1. HfNF (R-3m): PBEsol C13 135.9 GPa, C33 230.8 GPa, C44 98.98 GPa, ν_VRH 0.344, polycrystalline longitudinal sound velocity 5.223 km s⁻¹, vt (polycrystal) 2.545 km s⁻¹
2. Ir3 Mn1 V2 (P4/mmm, No. 123): AM05 magnetic moment 0.46 Bohr magnetons per atom
3. Au1 Cl6 In1 Li2 (R3, No. 146): r2SCAN (remark: without LO-TO splitting) highest-frequency Γ mode without LO–TO splitting 277 1/cm
4. In1 Mg1 N1 O1 (Pmc21, No. 26): HSE06 electron effective mass m* 0.20 m0
5. Ga1 P3 Sb2 (R3, No. 146): OFR2 N(E) within ~0.4 eV of EF 0.350 states/eV per atom
6. Cu2 Se3 Si1 (Imm2, No. 44), at a pressure of 1 GPa: r2SCAN atomic volume 20.4 Å^3/atom
7. Cd4 Mg1 Se1 Te4 (Imm2, No. 44): r2SCAN mass density 5.281 g/cm^3, mean distance to the closest neighbouring atom 2.770 angstrom, lattice parameter along the a axis 4.569 angstrom, length of lattice vector b 4.576 angstrom, c-axis lattice parameter 31.99 angstrom, average Cd-site bond length (4 nearest neighbors) 2.814 angstrom
8. NbHfS4 (P-6m2): LDA incompressibility 59 GPa
9. Bi4 Ge1 Hg2 Pb1 (I-4, No. 82): SCAN+rVV10 N(E) within ~0.2 eV of EF 0.232 states/eV per atom
10. Ba2SrCa (P4mm): r²SCAN+SOC N(E) within ~0.2 eV of EF 1.168 states/eV per atom, average Fermi velocity 2.181 10⁵ m/s
11. Ta3AlC2 MAX phase, uniaxially strained by +1.5% along [0001]: HSE06 strain-induced change in total energy 3.279 meV atom⁻¹, stress along the uniaxial loading direction (positive for tension) 5.425 GPa
12. Al1 Au1 (P4/nmm, No. 129): PBEsol atomic volume 16.5 Å^3/atom
13. Hg3 Mg1 Se1 Te3 (R3m, No. 160), biaxial ε∥ = +0.8%, (0001) plane: r²SCAN+D3(BJ)-ATM atomic volume 33.4 Å^3/atom
14. chalcopyrite AgGaSe2: HSE06 ΔHf -0.58 eV/atom [lab value: formation enthalpy = -239.4 kJ/mol (298 K, EMF)]
15. Sr2ZnO2Br2 (C2/m): r²SCAN+D3(BJ)-ATM calculated minimum direct band gap 4.479 eV
16. Mg1 N2 Zr1 (I41/amd, No. 141), biaxial ε∥ = -2%, (001) plane: PBEsol on HSE06 bands + spin-orbit coupling spherically averaged electron mobility μn (300 K) 466.1 cm² V⁻¹ s⁻¹, directionally averaged electron mobility in the plane of the applied strain at T = 300 K 640.3 cm² V⁻¹ s⁻¹, electron mobility μe normal to the strain plane at 300 K 117.6 cm² V⁻¹ s⁻¹, isotropically averaged hole mobility (T = 300 K) 162.9 cm² V⁻¹ s⁻¹, μp (∥ strained plane, avg., 300 K) 212.4 cm² V⁻¹ s⁻¹, mobility of holes along the normal to the strained plane at T = 300 K 63.81 cm² V⁻¹ s⁻¹